Calculated properties

Q: What does GGA-PBE give for Ba1 In1 Si1 (space group P3m1, No. 156)?
A: The average volume per atom is 31.1 Å³ per atom.